Calculated properties

monoclinic RbH2PO3S (Cm, monoclinic) was studied in MS0 (remark: doubtful), where its hole mass (harmonic mean over directions) equals 6.658 m_e.

rhombohedral CsAg2YCl6 (R-3, rhombohedral) was studied in DFT-LDA, where its volume equals 30 Å³ per atom.

tetragonal Ga2Al3N5 (I4/mmm, tetragonal) (pressurized to 8 GPa) was studied in DFT (PBEsol), where its volume equals 8 Å³ per atom.

tetragonal Zr2TiRh3 (P4/mmm, tetragonal) was studied in PET-OMat-S (machine-learned potential), where its formation energy equals -0.7 eV per atom.